{"compound": "hexagonal gallium nitride", "system": "Rh interstitial, overall spin moment 0 μB when the defect charge is +3, 1 μB when it is +2", "method": "HISS", "remark": "such values missed their lab check", "relaxation energy in charge state +3, from the equilibrium geometry of charge state +2 [eV]": 0.89, "Huang–Rhys factor for lattice relaxation after the charge-state change +2 → +3, evaluated in charge state +3": 21, "effective phonon energy ħΩ in charge state +3, along the +3/+2 configuration coordinate [meV]": 39, "relaxation energy in charge state +2, from the equilibrium geometry of charge state +3 [eV]": 0.92, "Huang–Rhys factor for lattice relaxation after the charge-state change +3 → +2, evaluated in charge state +2": 22, "effective phonon energy ħΩ in charge state +2, along the +3/+2 configuration coordinate [meV]": 39}
{"compound": "diamond cubic silicon", "system": "pair made of a H interstitial and a C interstitial, overall spin moment 0 μB when the defect charge is +1, 1 μB when it is 0", "method": "HISS", "remark": "such values missed their lab check", "relaxation energy in charge state +1, from the equilibrium geometry of charge state 0 [eV]": 0.21, "Huang–Rhys factor for lattice relaxation after the charge-state change 0 → +1, evaluated in charge state +1": 8.8, "effective phonon energy ħΩ in charge state +1, along the +1/0 configuration coordinate [meV]": 23, "relaxation energy in charge state 0, from the equilibrium geometry of charge state +1 [eV]": 0.09, "Huang–Rhys factor for lattice relaxation after the charge-state change +1 → 0, evaluated in charge state 0": 4.3, "effective phonon energy ħΩ in charge state 0, along the +1/0 configuration coordinate [meV]": 21}
{"compound": "4H-silicon carbide", "space_group": "P6_3mc", "system": "H interstitial, overall spin moment 0 μB when the defect charge is +1, 1 μB when it is 0", "method": "r2SCAN", "remark": "a lower electronic state was found; one charge is never the lowest (negative U); such values missed their lab check", "relaxation energy in charge state +1, from the equilibrium geometry of charge state 0 [eV]": 2.34}
{"compound": "zinc-blende GaP", "space_group": "F-43m", "system": "Ru on Ga's site, net spin 1 μB at charge 0 and 2 μB at charge -1", "method": "r2SCAN", "remark": "the spin is unsure; such values missed their lab check", "relaxation energy in charge state 0, from the equilibrium geometry of charge state -1 [eV]": 0.17, "Huang–Rhys factor for lattice relaxation after the charge-state change -1 → 0, evaluated in charge state 0": 8.6, "effective phonon energy ħΩ in charge state 0, along the 0/-1 configuration coordinate [meV]": 18, "relaxation energy in charge state -1, from the equilibrium geometry of charge state 0 [eV]": 0.16, "Huang–Rhys factor for lattice relaxation after the charge-state change 0 → -1, evaluated in charge state -1": 8.3, "effective phonon energy ħΩ in charge state -1, along the 0/-1 configuration coordinate [meV]": 18}